In the lab, CsBr (Pm-3m) shows a Debye temperature of 144 K (calorimetric, approximate high-temperature limit). rock-salt CsBr (space group Fm$\bar{3}$m) was studied in PET-MAD-S 1.6 (machine-learned potential), where its elastic Debye temperature equals 111.5 K.
monoclinic H$_4$MnO$_2$Cl$_2$ (space group C2/m) was studied in PBEsol (remark: not the ground state), where its elastic Debye temperature equals 236.7 K.
Within r2SCAN+D3(BJ), rhombohedral AlBP$_2$ (space group R3m) is found to have an elastic Debye temperature of 718.6 K.
As measured, SiC (P63mc) has a Debye temperature of 1200 K (6H, 300 K). Within SevenNet-l3i5+D3(BJ) (machine-learned potential), 6H-SiC (space group P63mc) (started as P63mc) is found to have an elastic Debye temperature of 945.1 K.
Within PBEsol, tetragonal AgCuAl$_2$S$_4$ (space group I$\bar{4}$) is found to have an elastic Debye temperature of 338.6 K.
CdHgZn2S4 (space group P3m1) was studied in PBEsol, where its elastic Debye temperature equals 245.4 K.
Within GFN1-xTB (tight binding), tetragonal Cu$_3$Cl$_2$Br (space group I4/mmm) is found to have an elastic Debye temperature of 273.2 K.
monoclinic In$_5$AlSbPAs$_4$ (space group Pm) was studied in PET-OMat-S (machine-learned potential), where its elastic Debye temperature equals 240.6 K.
Measurements on AlN (P63mc) find a Debye temperature of 950 K (wurtzite, 0 K, calorimetric). Within r²SCAN, wurtzite AlN (space group P6$_3$mc) is found to have an elastic Debye temperature of 963.7 K.
orthorhombic TaNb$_3$N$_4$ (space group Pmm2) was studied in PBE, where its elastic Debye temperature equals 729.0 K.
Within GFN1-xTB (tight binding), wurtzite SiGe (space group P63mc) is found to have an elastic Debye temperature of 376.8 K.
Within PBE, TaCo3 (space group Pm-3m) (on the lattice of TaRu3) is found to have an elastic Debye temperature of 305.8 K.